DFT results

low-density amorphous structure of InGaZnO₄ at 5.53 grams per cubic centimetre, O atom (of a hydroxyl; neighbours In at 2.13 Å (which has 6 O), In at 2.13 Å (5 O); H at 0.972 Å; 0.97 Å from the defect) at interstitial H (charge +1; as a hydroxyl; nearest metals In at 2.6 Å, In at 2.7 Å, Zn at 2.8 Å, Zn at 3.0 Å and In at 3.1 Å); HSE06 on r2SCAN geometries (remark: such values missed their lab check; a learned potential made the glass); NQCC C_Q for ¹⁷O -6.57 MHz; ηQ 0.85